DFT results

1. bare GaN(101̄0) surface, band of the umbrella of CH3 bonded to N (mixed with the antisymmetric deformation of CH3 bonded to N; 7 modes per cell) at the reacting site after the step Hf(NMe2)4 → Hf(NMe2)3* + NMe2*, 1.0 nm² surface cell: PBEsol (remark: not checked against measurements; the product may have lower forms) infrared intensity per cell for polarization perpendicular to the surface 1.6 km/mol
2. bare Mo(110), band of the umbrella of CH3 bonded to Si (one mode per cell) at the reacting site after the step SiMe3(NMe2) → SiMe3* + NMe2*, 1.1 nm² cell: rev-vdW-DF2 (remark: not checked against measurements; the product may have lower forms) infrared intensity per cell for polarization perpendicular to the surface 0.9 km/mol